| Compound | System | Theory | Remark | Result |
|---|---|---|---|---|
| pristine TiN(100) surface | etch step *NH2 + *NH → *N + NH3(g) (NH3 forming from NH2 and a neighbouring NH; once the site has reacted with 3 HCl), surface area of 1.16 nm² per cell | r2SCAN+rVV10 | not checked against measurements; its electronic state is in doubt; the initial surface has a lower form; the initial surface may have a lower form | E_rxn to the adsorbed product state -1.57 eV |
| dissociation step *Rh(C2H5)F3 → *RhF3 + *C2H5 on the (110) facet of RhAl terminated by both Al and Rh | - | r2SCAN+rVV10//rev-vdW-DF2 | this method puts whole depositions too far uphill | surface reaction energy ΔE, each adsorbate in its own cell 1.30 eV |
| the reaction Mo((CH3)3CN)(N(CH3)2)2* → Mo((CH3)3CN)(N(CH3)2)* + N(CH3)2* on Mo(321) | - | r2SCAN+rVV10//rev-vdW-DF2 | this method puts whole depositions too far uphill; a ligand is bound by another atom than usual | surface reaction energy ΔE, each adsorbate in its own cell -1.46 eV |
| reaction Co(iPr-amd)* → Co* + iPr-amd* on Co(0001) | iPr-amd: N,N'-diisopropylacetamidinate | optB88-vdW//rev-vdW-DF2 | this method puts whole depositions too far uphill | surface reaction energy ΔE, each adsorbate in its own cell 0.12 eV |